Calculated properties

At the r2SCAN+rVV10 level, SiH3(NMe2) adsorbed on a free monolayer of MoS2 (coverage 0.72 per nm², intact) shows a closest nonbonded contact between adsorbate H and surface S of 2.92 angstrom and a largest change in silicon-nitrogen bond length on adsorption of 0.010 angstrom.